Simulation summary

Q: What does rev-vdW-DF2 give for RhCl3 adsorbed on Si-terminated MnP-type RhSi(011) (axes b < a < c) precovered with 7.6 Cl per nm² (1.58 nm² cell) (remark: the layer rearranges into a higher form than its reference, and a lower one may exist; an adsorbed state may be short-lived)?
A: The shortest Rh–Si bond length between adsorbate and surface is 2.22 Å, the minimum Rh-Rh bond length between adsorbate and surface is 2.72 Å, the shortest Cl–Rh bond length between adsorbate and surface is 2.54 Å, the shortest Cl–Si bond length between adsorbate and surface is 2.17 Å and the length of the longest Rh-Cl bond within the adsorbed species is 2.56 Å.